First-principles data

RbLiHfTe<sub>3</sub> (Cmcm, orthorhombic) / DFT (r2SCAN) / volume 31.7 Å³ per atom
MoAl5 (P6322) / DFT (r2SCAN) / density 4.22 g/cm³ / energy above competing phases -15 meV/atom / cohesive energy 4.20 eV/atom / states at Fermi level 0.16 per eV per atom; vs expt.: MoAl5 (phase not stated): density 3.981 g/cm³ (X-ray)
Li<sub>2</sub>MgSn (Fm-3m, cubic) / DFT (r2SCAN) / highest vibration at Γ, without the longitudinal shift 344 cm⁻¹ / lowest optical vibration 139 cm⁻¹ / root-mean-square frequency of the vibrations 248 cm⁻¹
KMgBr<sub>2</sub>Cl (Cmcm, orthorhombic) / r2SCAN+rVV10 / magnetic moment 0.00 μB per atom